DFT results

Crystal; Symmetry; Case; Method; Remark; Result
polar orthorhombic Hf0.5Zr0.5O2 (space group 29) with cation-site Ga at 6.25% and compensating O vacancies on 1.56% of the O sublattice; -; (111) layer biaxially strained by 0%, one Hf15Zr15Ga2O63 quasirandom cell, no configurational averaging; r2SCAN meta-GGA; not checked against measurements; "tr(ε^S)/3 (static, relative) 25.2; εzz^S (static, z along the film normal) 26.2; one third of the trace of the optical dielectric tensor 4.81; static dielectric constant along the long a axis at fixed strain 20.5; static dielectric constant along b at fixed strain 26.3; static dielectric constant along the polar c axis at fixed strain 28.8"
AlH2Br(ads) on Al3Sc(111) with Al/Sc termination; -; -; optB88-vdW//rev-vdW-DF2; "the same calculation in rev-vdW-DF2 missed its lab check on binding energies; some starts fell apart, so it may be short-lived"; "Gibbs adsorption energy within the harmonic approximation at 200 °C and 10 Pa -0.48 eV; Gibbs adsorption energy within the harmonic approximation at 300 °C and 10 Pa -0.23 eV; Gibbs adsorption energy within the harmonic approximation at 400 °C and 10 Pa 0.02 eV"
CNTi2; #141; interstitial Al diffusion, ordered alloy; r2SCAN meta-GGA; not checked against measurements; "Em along [100] 1.33 eV; activation energy for migration in three dimensions 2.22 eV; highest saddle-point energy along the Al diffusion path relative to bulk Al 8.85 eV"
diamond (carbon); -; substitutional Sn dopant, neutral defects at 1e20 cm⁻³; PBEsol (partly with r2SCAN force constants) + T-matrix and Boltzmann transport; "the same calculation in r2SCAN missed its lab check; from a small supercell, whose images affect the defect strongly"; "relative decrease in lattice thermal conductivity κL at 300 K 80 %; 1/κ_defective − 1/κ_pristine at 300 K 1.7 m K/kW"
the reaction CH3CNHCH3* → CH3CNHCH2* + H* on Ni/Si-terminated NiSi(111); -; -; r2SCAN+rVV10//rev-vdW-DF2; not checked against measurements; ΔrE for separately adsorbed species 0.01 eV
YCuSb2 (yttrium copper antimonide); #129; at the r2SCAN equilibrium geometry; PBEsol + Boltzmann transport with a constant mean free path; not checked against measurements; "orbital magnetoresistance with the field perpendicular to the current (three-axis average, field × mean free path = 100 T nm) 2.7 %; orbital magnetoresistance with the field perpendicular to the current (three-axis average, field × mean free path = 1000 T nm) 66 %; three-axis-averaged longitudinal orbital magnetoresistance at Bλ = 100 T·nm 1.7 %; three-axis-averaged longitudinal orbital magnetoresistance at Bλ = 1000 T·nm 29 %"
bare Mo(110) versus hydroxylated monoclinic ZrO2(-111), with 4.5 bridging OH per nm²; -; initial uptake of MoOF4 with no inhibitor, precursor at 10 Pa; transition-state theory on r2SCAN+rVV10 (no better than guessing on published processes); "this method missed its lab check on sticking probabilities; first steps on ideal surfaces, not a film's selectivity; this approach missed its lab check on selectivity; uptake on Mo(110) may be too high; uptake on ZrO2 may be too high"; "orders of magnitude by which uptake on Mo(110) is faster than on ZrO2 at 250 °C 0.0; orders of magnitude by which uptake on Mo(110) is faster than on ZrO2 at 400 °C 0.0; orders of magnitude by which uptake on Mo(110) is faster than on ZrO2 at 550 °C 0.0"
single Cu adatom on one layer of pseudomorphic Ir on Ru(0001); -; -; DFT (PBEsol); "the same calculation in r2SCAN+rVV10 missed its lab check on metal adatoms; the added element's arrangement is assumed"; adsorption energy referenced to the isolated gas-phase atom (negative if bound) -3.504 eV
bare TiN(100) vs. amorphous SiO2 (4.1 OH nm⁻²); -; "initial uptake of tricarbonyl(trimethylenemethane)ruthenium after the inhibitor acetic acid (100 Pa; a layer with a one-molecule gap in each cell wherever it stays), 10 Pa precursor partial pressure"; transition-state theory on rev-vdW-DF2//r2SCAN+rVV10 (no better than guessing on published processes); "this method missed its lab check on sticking probabilities; first steps on ideal surfaces, not a film's selectivity; one patch of a glass that a learned potential made; the limits are for a further step that takes 1 s or no time; the reference surface relaxed to a lower form; the slab has a lower form; this approach missed its lab check on selectivity; uptake on TiN(100) is rough"; "lower bound on log10 of the TiN(100):SiO2 uptake-rate ratio at 150 °C -4.7; upper limit of log10 of the uptake rate on TiN(100) over that on SiO2 at 150 °C 9.7"
gas-phase reaction BH2(OMe) → BH + MeOH; -; -; r2SCAN-D4//PBE0-D3(BJ); "not checked against measurements; the saddle lies below the separated products"; ΔH‡ (298 K), one step 452.2 kJ/mol
wurtzite ZnO with Be on 25% of the cation sites; -; stress-free, one quasi-random Zn36Be12O48 cell; r2SCAN+rVV10; -; "theoretical density 5.436 g cm⁻³; effective IR-active phonon frequency for E ⊥ c 456 cm^-1; effective polar phonon frequency for E ∥ c 421 cm^-1"
amorphous 5:1:6 indium-gallium-zinc oxide; -; "O atom (bonded to 1 Ga and 2 Zn; 3.42 Å from the defect) at an O vacancy (charge +2; the missing O was bonded to 3 In and 1 Zn; nearest metals In at 2.4 Å, In at 2.5 Å, Zn at 2.7 Å, In at 2.9 Å and Zn at 3.1 Å)"; r2SCAN meta-GGA; "such values missed their lab check; a learned potential made the glass"; "¹⁷O C_Q 3.68 MHz; EFG tensor asymmetry 0.49"
α-PbO2-type TiO2 with 1 Sr for Ti and 2 F for O in 8 formula units; -; lowest arrangement found, stress-free, space group P1; r2SCAN+rVV10; "not checked against measurements; the α-PbO2-type cell is partly reconstructed; the α-PbO2-type cell's phonons weren't tested"; "smallest lattice constant 4.912 Å; second-longest lattice constant 5.018 Å; longest unit-cell edge 5.563 Å; volume per formula unit 34.10 Å3; Δr_max from ideal atomic positions 1.13 Å"
reaction MoH2Cp2* → MoH2(cyclo[CCHCHCHCH])(Cp)* + H* on Mo(110) precovered with 1.7 (Cp) per nm²; -; slab cell with a surface area of 1.75 nm²; rev-vdW-DF2; -; "C–H distance in the transition state, breaking bond 1.50 Å; absolute value of the transition-state imaginary frequency, frozen slab 1126 cm^-1; net atomic Bader charges summed over the adsorbate in the transition state -1.70 e; zero-point vibrational energy correction to the forward reaction barrier -0.15 eV"
gaseous WOBr3; -; 10 Pa diluted in 100 Pa N2; unimolecular rate theory on ωB97M-V//PBE0-D3(BJ); "this method missed its lab check on main-group rates; a ground state's spin is unsure"; "log10 of the upper-bound overall first-order rate of one-step unimolecular decomposition in s⁻¹ at 100 °C -23.9; log10 of the upper-bound overall first-order rate of one-step unimolecular decomposition in s⁻¹ at 200 °C -15.8; log10 of the upper-bound overall first-order rate of one-step unimolecular decomposition in s⁻¹ at 300 °C -10.6; log10 of the upper-bound overall first-order rate of one-step unimolecular decomposition in s⁻¹ at 400 °C -7.2; temperature for an upper-limit total one-step unimolecular decomposition rate of 0.01 s⁻¹ 650 °C"
indium gallium zinc oxide; #160; substitutional N impurity at the O site, ordered model, O site coordinated by 3 Ga and 1 Zn, charge state -1; DFT (PBEsol); its small supercell probably lowers the symmetry; "smallest eigenvalue of the on-site force-constant matrix of N 6.6 eV/Å²; N self-force constant in the principal direction of intermediate stiffness 25.5 eV/Å²; on-site force constant of N along the stiffest direction 25.6 eV/Å²"
otherwise unpassivated AlN(11-20) surface; -; "reaction NH3(g) + H* → NH2* + H2(g) (exchange with a surface group; the molecule's H atom bonds to the surface group's H atom, and the rest of the molecule stays on the surface) at a surface Al atom, in-plane supercell area 1.07 nm²"; transition-state theory on rev-vdW-DF2//r2SCAN+rVV10; "not checked against measurements; a higher saddle may lie on the way; the barrier may be largely the molecule's release from another site"; "log₁₀ of the rate of crossing the barrier from the gas, per free site, in s⁻¹, at p = 1 Torr and T = 1100 °C 3.5; log₁₀ of the rate of crossing the barrier from the gas, per free site, in s⁻¹, at p = 1 Torr and T = 1350 °C 3.4; log₁₀ of the rate of crossing the barrier from the gas, per free site, in s⁻¹, at p = 1 Torr and T = 1600 °C 3.3; base-10 logarithm of the rate constant (s⁻¹) at 1100 °C, with the adsorbed state as the initial state 7.5; base-10 logarithm of the rate constant (s⁻¹) at 1350 °C, with the adsorbed state as the initial state 8.4; base-10 logarithm of the rate constant (s⁻¹) at 1600 °C, with the adsorbed state as the initial state 9.0"
indium phosphide; #216; slip by 1/2[1-10] on the (111) plane, shuffle-set slip; PBEsol on r2SCAN geometries; not checked against measurements; unstable SFE with out-of-plane relaxation only 899 mJ/m²
H-covered Si(111) with one adatom bound to each topmost Si; -; etch step (*Si)GeH2Cl + HCl(g) → *SiH + GeH2Cl2(g) (HCl breaking the last Ge-Si back bond), A_cell = 1.15 nm²; HSE06-D3(BJ)//r2SCAN+rVV10; its k-points omit Γ, so the gap may be too wide; "computed initial thin-slab band gap including surface states 1.85 eV; vacuum-aligned HOMO level of the starting slab -5.58 eV; lowest unoccupied orbital energy of the initial slab on the absolute vacuum scale -3.72 eV; computed thin-slab band gap including surface states at the transition state 1.85 eV; computed thin-slab E_gap incl. surface states after reaction and desorption of any volatile product 1.85 eV; vacuum-referenced energy of the slab's highest occupied state after reaction and desorption of any volatile product -5.27 eV"
amorphous In-Ga oxide (In:Ga = 2:1); -; "In atom (bonded to 5 O; 3.63 Å from the defect) at an O vacancy (charge +2; the missing O was bonded to 2 In and 1 Ga; nearest metals Ga at 1.8 Å, In at 2.5 Å, In at 2.6 Å, In at 2.9 Å and In at 3.4 Å)"; LAK on r2SCAN geometries; "such values missed their lab check, which had only other elements; a learned potential made the glass; includes a lasting rearrangement of the glass"; ¹¹⁵In quadrupole coupling C_Q (eQV_zz/h) 264 MHz
amorphous 1:3:2 indium-gallium-zinc oxide; -; "O atom (bonded to 2 Ga and 1 Zn; 3.10 Å from the defect) at an O vacancy (charge +2; the missing O was bonded to 2 Ga and 1 Zn; nearest metals Ga at 2.3 Å, Zn at 2.7 Å, Ga at 3.2 Å, Ga at 3.4 Å and Zn at 3.5 Å)"; r2SCAN meta-GGA; "not checked against measurements; a learned potential made the glass; without the cell's charged background, about 0.2 eV higher per unit of positive charge; with the core hole its sign may differ"; "initial-state contribution to the O 1s binding energy shift from the average over O atoms in the defect-free film -0.18 eV; initial-state oxygen 1s core-electron binding energy minus that of the same atom without the defect 0.32 eV"
polar orthorhombic Hf0.5Zr0.5O2 with Ce substituting for 6.25% of the cations; -; (111) layer biaxially strained by -1%, one Hf15Zr15Ce2O64 quasirandom cell, no configurational averaging; r2SCAN+rVV10; not checked against measurements; "tr(ε^S)/3 (static, relative) 23.5; εzz^S (static, z along the film normal) 24.3; one third of the trace of the optical dielectric tensor 5.04; static dielectric constant along the long a axis at fixed strain 20.5; static dielectric constant along b at fixed strain 25.0; static dielectric constant along the polar c axis at fixed strain 24.9"
O vacancy with added 2 H near the interface of amorphous SiO2 on amorphous InGaZnO4 (model 2); -; distance from interface 1 into the amorphous InGaZnO4: 0.5 Å; HSE06 hybrid DFT; "one site in one model; one charge is only metastable; the glass itself may hold the carrier; includes a wider rearrangement of the stack; this method missed its lab check"; +2/0 CTL referenced to the VBM of amorphous InGaZnO4 2.99 eV
unmodified HfO2(001) in the monoclinic phase; -; ordered monolayer of the thiol C12H23F3S (R-SH → RS* + H*, R = 12,12,12-trifluorododecyl, H* on a surface anion), 3.79 × 10¹⁴ molecules/cm², 1 per cell; r2SCAN+rVV10 on rev-vdW-DF2 geometries; "this kind of calculation missed its lab check; such changes were mostly too negative"; work function change upon coating (vacuum level shift, no band bending) 1.44 eV